Computed values

## GaInSeTe, 2D form, two layers, parallel, Se over Te
PBE+D3(BJ) results
lattice constant a: 4.043 Å
mean nearest-neighbour distance: 2.642 Å
distance between the outermost atomic planes: 14.30 Å
interlayer separation d (center to center): 9.101 Å